strontium hafnium iron oxide Sr3HfFe2O9 (P-3m1), Ru_Fe, 1 out of 6 by r2SCAN+rVV10 => ΔE_sub 0.73 eV
lithium mercury tin telluride Li2HgSnTe4 (I-42m), Pb_Sn, 1 out of 4 by HSE06 (remark: doubtful: it includes the strain energy of another functional's geometry) => ΔE_sub 0.61 eV